Calculated properties

Calculations on hexagonal V4AuSiC2 (space group P-6m2) with r²SCAN yield a field gradient Vzz (Au) of -20.3 ×10²¹ V/m², a field gradient's asymmetry (Au) of 0.00, a quadrupole coupling size (Au) of 269 MHz and a highest NQR line (Au) of 134 MHz.
With r²SCAN, we obtain for La3PtCu3 (space group Imm2) a field gradient Vzz (Pt) of 26.0 ×10²¹ V/m² and a field gradient's asymmetry (Pt) of 0.38.
With r2SCAN+rVV10, we obtain for tetragonal HgGaAlTe4 (space group I-4) a field gradient Vzz (Hg) of 2.13 ×10²¹ V/m², a field gradient's asymmetry (Hg) of 0.00, a quadrupole coupling size (Hg) of 19.9 MHz and a highest NQR line (Hg) of 9.95 MHz.
Calculations on TlAuSe (space group Imma) with r2SCAN+rVV10 yield a field gradient Vzz (Au) of -46.7 ×10²¹ V/m², a field gradient's asymmetry (Au) of 0.02, a quadrupole coupling size (Au) of 618 MHz and a highest NQR line (Au) of 309 MHz.
Calculations on orthorhombic La5Pt2Si2 (space group Cmce) with r²SCAN yield a field gradient Vzz (Pt) of -4.63 ×10²¹ V/m² and a field gradient's asymmetry (Pt) of 0.51.
Calculations on orthorhombic Ba2CaPt (space group Pnna) with r²SCAN yield a field gradient Vzz (Pt) of 6.79 ×10²¹ V/m² and a field gradient's asymmetry (Pt) of 0.38.
With r2SCAN+rVV10, we obtain for CsAu2PSe4 (space group I222) a field gradient Vzz (Au) of -42.2 ×10²¹ V/m² and a field gradient's asymmetry (Au) of 0.29.
With r²SCAN, we obtain for Pd4Pt2Zn (space group C2/m) a field gradient Vzz (Pt) of -3.25 ×10²¹ V/m² and a field gradient's asymmetry (Pt) of 0.00.
With r²SCAN, we obtain for orthorhombic Cu5AuZn2 (space group Pbam) a field gradient Vzz (Au) of -8.77 ×10²¹ V/m², a field gradient's asymmetry (Au) of 0.59, a quadrupole coupling size (Au) of 116 MHz and a highest NQR line (Au) of 61.2 MHz.
Calculations on monoclinic La8Au2Zn (space group C2/m) with r²SCAN yield a field gradient Vzz (Au) of 20.9 ×10²¹ V/m², a field gradient's asymmetry (Au) of 0.41, a quadrupole coupling size (Au) of 277 MHz and a highest NQR line (Au) of 142 MHz.
With r2SCAN+rVV10, we obtain for orthorhombic FrAuUSe3 (space group Cmcm) a field gradient Vzz (Au) of -9.64 ×10²¹ V/m², a field gradient's asymmetry (Au) of 0.02, a quadrupole coupling size (Au) of 128 MHz and a highest NQR line (Au) of 63.8 MHz.
With r²SCAN, we obtain for rhombohedral Pd2PtAu (space group R-3m) a field gradient Vzz (Pt) of -1.89 ×10²¹ V/m² and a field gradient's asymmetry (Pt) of 0.00.